Computed values

Formula  Symmetry  Theory  Result
La4Bi2N  P21/m, #11  r²SCAN+rVV10  electrons per atom (filled shells, La 5d) 1.9; band centre from the Fermi level (filled shells, La 5d) -2.30 eV; electrons per atom (filled shells, La 4f) 0.2; band centre from the Fermi level (filled shells, La 4f) -2.19 eV; electrons per atom (filled shells, Bi 6s) 1.6; band centre from the Fermi level (filled shells, Bi 6s) -10.92 eV
WCo7  P-6m2, #187  r2SCAN  electrons per atom (filled shells, W 5d) 5.1; band centre from the Fermi level (filled shells, W 5d) -3.75 eV; electrons per atom (filled shells, Co 3d) 7.8; band centre from the Fermi level (filled shells, Co 3d) -2.48 eV
KNa2AuS2  Pnnm, #58  r²SCAN+rVV10  distance to the next valence band 0.00 eV
Mg3InGa2  P4/mmm, #123  r2SCAN  quadrupole coupling size (Ga) 13.4 MHz; highest NQR line (Ga) 6.69 MHz
SrCo(SeO4)2  R-3, #148  r²SCAN+U  gap slope with pressure 4.6 meV/GPa; computed gap slope with log volume -0.27 eV; computed least direct gap slope with log volume 0.26 eV; log moment slope with log volume -0.01; hydrostatic bulk modulus 58.3 GPa
orthorhombic Cs2CdI4  -  r²SCAN+rVV10  energy above hull 8 meV/atom; cohesive energy 2.59 eV/atom; density 4.38 g/cm³; formation energy with spin-orbit coupling -1.330 eV/atom
La4IrPd2  C2/m, #12  r2SCAN  states at the Fermi level per eV per atom of its element (La 5d) 0.86; states at the Fermi level per eV per atom of its element (La 4f) 0.089; states at the Fermi level per eV per atom of its element (Ir 5d) 0.18; states at the Fermi level per eV per atom of its element (Pd 4d) 0.091
Li3MoBr8  P2, #3  r²SCAN+U+rVV10  site moments (Mo) 1.58 μB
Pd2ZrO6  P-31m  r2SCAN  volume 11.3 Å³ per atom
ZrPd3Si3  Cmcm, #63  r2SCAN  shear modulus 64.4 GPa; Young's modulus 170 GPa; Poisson ratio 0.32; density 7.79 g/cm³; hydrostatic bulk modulus 157 GPa; universal anisotropy index 0.52
Ag2RhF8  C2/m, #12  r2SCAN  electron effective mass 1.80 electron masses
CuOsO4  P2/c, #13  r2SCAN  magnetisation 0.18 T; spin polarisation at Fermi level 70 %